| Formula | Symmetry | System | Method | Remark | Result |
|---|---|---|---|---|---|
| first transition state in the aqueous oxidation of the Si-H bond of Si(OH)F2-H by peracetic acid | - | 3 further explicit waters, etchant at 1 mol/L, multistep oxidation; at this point: Si-O forms and H transfer | B3LYP-D4/C-PCM | - | Si–H(leaving group) distance 1.464 Å; imag. freq. (abs. value) 489 cm^-1; Si-O distance (forming bond) 2.130 Å; attack angle relative to the bond to the leaving group 75 degrees |
| non-crystalline In-Ga oxide of metal composition In:Ga = 1:1 | - | Ga atom (bonded to 4 O at 1.80 to 1.89 Å), pristine, quenched model 3 | r2SCAN with semicore states | such values missed their lab check; a learned potential made the glass | ⁷¹Ga quadrupolar coupling constant C_Q -19.3 MHz |
| AlCl₃* dissociation to AlCl₂* + Cl* at the (321) surface of molybdenum | - | - | rev-vdW-DF2 | this method puts whole depositions too far uphill | reaction energy for separately adsorbed reactants and products -0.72 eV |
| gas-phase reaction Sc(SiH3)3 → Sc(SiH3)2 + SiH3 | - | - | a collision-limit estimate on PBE0-D3(BJ) | not checked against measurements | log10 of an upper bound on the high-pressure rate constant in s⁻¹ at 200 °C -6.2; log10 of an upper bound on the high-pressure rate constant in s⁻¹ at 300 °C -2.2; log10 of an upper bound on the high-pressure rate constant in s⁻¹ at 400 °C 0.6 |
| YAl3N4 | Cm | Co on Y's site, an ordered alloy | hybrid DFT (HSE06) | - | nearest-neighbour Co–N distance, charge state -1 1.99 Å; cobalt displacement from the lattice site in the -1 charge state 0.06 Å |
| bare TiC(100) surface | - | (dimethylamino)trimethylsilane adsorbed, 10 Pa gas pressure, 1.21 nm² cell | transition-state theory on optB88-vdW//r2SCAN+rVV10 | not checked against measurements | log10(equilibrium coverage) of the molecularly adsorbed species at 250 °C, as a fraction of sites and with reactions neglected -5.2 |
| hafnium mononitride | Fm3̄m, cubic | stretched along [100], otherwise unconstrained | DFT (r2SCAN) | - | lateral strain ε_lat normal to the plane containing the load axis and [010] at 1% longitudinal tensile strain -0.2 %; lateral strain ε_lat normal to the plane containing the load axis and [010] at 2.5% longitudinal tensile strain -0.4 %; lateral strain ε_lat normal to the plane containing the load axis and [010] at 5% longitudinal tensile strain -0.7 %; lateral strain ε_lat normal to the plane containing the load axis and [010] at 7.5% longitudinal tensile strain -1.0 % |
| gas-phase reaction AlBr3(C2H4) → AlBr3 + C2H4 | - | - | a collision-limit estimate on ωB97M(2)//PBE0-D3(BJ) | not checked against measurements | log10 of an upper bound on the high-pressure rate constant in s⁻¹ at 200 °C 11.7; log10 of an upper bound on the high-pressure rate constant in s⁻¹ at 300 °C 12.6 |